Computed values

Formula	Case	Functional	Remark	Ti_Mo–V_Mo pair migration barrier along [-111] [eV]	Ti_Mo–V_Mo pair migration barrier along [1-12] [eV]
Ti diffusion along the coincidence interface of Mo(110) with Ti-terminated TiN(111)	domain-matched at 14:13 surface unit cells, 0.8° twist, TiN carrying strains of 0.2% and -2.7%	PBEsol	the same calculation in r2SCAN missed its lab check; an idealized interface	1.39	1.39